First-principles data

compound, symmetry, system, functional, result
face-centered cubic Pt, -, "+3% [001] uniaxial strain, lateral dimensions fixed", PET-OMat-S (machine-learned potential), "E_strain 12.33 meV atom⁻¹; σ (uniaxial, tension positive) 7.742 GPa"
β-Si3N4, -, under +3.38% shear between [0001] and [11-20], vdW-DF3-opt2, E_strain 3.650 meV atom⁻¹; shearing stress 3.267 GPa
CdZn3S3Te, P3m1, -0.75% uniaxial strain along [1-100], PET-MAD-S 1.6 (machine-learned potential), "E_strain 0.261 meV atom⁻¹; σ (uniaxial, tension positive) -0.496 GPa"
SrCaAuSb, F-43m, "+1.5% uniaxial strain along [100], other dimensions held", LDA, "E_strain 1.403 meV atom⁻¹; σ (uniaxial, tension positive) 1.215 GPa"
cubic BaZrO3, Pm-3m, -1% uniaxial strain along [001], GGA-PBEsol, "E_strain 1.469 meV atom⁻¹; σ (uniaxial, tension positive) -3.076 GPa"
tetragonal Al2InP2As, I-4m2, [110] axis strained uniaxially by -1.2%, PET-OMAD-S (machine-learned potential), "E_strain 0.602 meV atom⁻¹; σ (uniaxial, tension positive) -0.699 GPa"
rhombohedral Lu2C3N6, R32, under biaxial strain of +2.25% in the (10-10) plane, GGA-PBEsol, E_strain 8.212 meV atom⁻¹; direction-averaged in-plane stress σip (positive for tension) 3.997 GPa
rhombohedral CdMgO2, R-3m, under biaxial strain of +2.4% in the (0001) plane, GGA-PBEsol, E_strain 9.970 meV atom⁻¹; direction-averaged in-plane stress σip (positive for tension) 5.942 GPa
orthorhombic InAl2Y6Mg3, Immm, under +1.5% shear between [010] and [001], PET-OMAD-S (machine-learned potential), E_strain 0.903 meV atom⁻¹; shearing stress 0.778 GPa
monoclinic Al2CaO4, P2_1/m, [100] axis strained uniaxially by -1.2%, PET-OMat-S (machine-learned potential), "E_strain 1.795 meV atom⁻¹; σ (uniaxial, tension positive) -4.536 GPa"
Zn2Sn2As3Sb, C2, -2.4% biaxial strain in the (001) plane, SG4, E_strain 9.514 meV atom⁻¹; direction-averaged in-plane stress σip (positive for tension) -2.396 GPa
high-pressure clinoenstatite (MgSiO3), -, under biaxial strain of -2.25% in the (001) plane, PET-OMat-S (machine-learned potential), E_strain 6.808 meV atom⁻¹; direction-averaged in-plane stress σip (positive for tension) -4.977 GPa
trigonal AlGa2N3, P3m1, [0001] axis strained uniaxially by +3%, GGA-PBEsol, "E_strain 11.02 meV atom⁻¹; σ (uniaxial, tension positive) 10.99 GPa"
trigonal AlIn2AsSb2, P3m1, "+2% biaxial strain parallel to (0001), zero out-of-plane strain", HSE, E_strain 9.256 meV atom⁻¹; direction-averaged in-plane stress σip (positive for tension) 2.300 GPa
trigonal Hg4Cd2STe5, P3m1, "+1.5% [1-100] uniaxial strain, lateral dimensions fixed", Stillinger-Weber (force field), "E_strain 1.599 meV atom⁻¹; σ (uniaxial, tension positive) 1.054 GPa"
rhombohedral Zn2HgCdS4, R3m, [11-20] axis strained uniaxially by -1.5%, MACE-MPA-0 (machine-learned potential), "E_strain 0.939 meV atom⁻¹; σ (uniaxial, tension positive) -0.863 GPa"